DFT results

ZnNi3S4 (space group No. 215) by WC => Poisson's ratio (Hill average) 0.306, longitudinal speed of sound in a polycrystal 4.263 km/s, transverse speed of sound in a polycrystal 2.254 km/s, elastic Debye temperature 299.2 K
WPd3 (space group No. 223) by DFT (PBEsol) => Poisson's ratio (Hill average) 0.376, longitudinal speed of sound in a polycrystal 4.939 km/s, transverse speed of sound in a polycrystal 2.205 km/s, elastic Debye temperature 301.2 K
Hf4GaS8 (space group No. 216) by r2SCAN meta-GGA => Poisson's ratio (Hill average) 0.275, longitudinal speed of sound in a polycrystal 3.695 km/s, transverse speed of sound in a polycrystal 2.058 km/s, elastic Debye temperature 244.8 K
HfLi4Zn (space group No. 216) by DFT (PBEsol) => Poisson's ratio (Hill average) 0.285, longitudinal speed of sound in a polycrystal 3.746 km/s, transverse speed of sound in a polycrystal 2.055 km/s, elastic Debye temperature 273.6 K
Ta7Ge (space group No. 200), constrained to the V7Ge lattice by HSE06 hybrid DFT => Poisson's ratio (Hill average) 0.357, longitudinal speed of sound in a polycrystal 6.115 km/s, transverse speed of sound in a polycrystal 2.886 km/s, elastic Debye temperature 410.0 K
Li9NTe3 (space group No. 221) by DFT (PBEsol) => Poisson's ratio (Hill average) 0.199, longitudinal speed of sound in a polycrystal 4.609 km/s, transverse speed of sound in a polycrystal 2.826 km/s, elastic Debye temperature 362.0 K
Hf3Pd (space group No. 223) by r2SCAN meta-GGA => Poisson's ratio (Hill average) 0.388, longitudinal speed of sound in a polycrystal 3.647 km/s, transverse speed of sound in a polycrystal 1.561 km/s, elastic Debye temperature 194.6 K
LuIn2BiTe4 (space group P2/m), on the lattice of LaIn2BiTe4 by DFT (PBEsol) => Poisson's ratio (Hill average) 0.233, longitudinal speed of sound in a polycrystal 2.746 km/s, transverse speed of sound in a polycrystal 1.620 km/s, elastic Debye temperature 165.6 K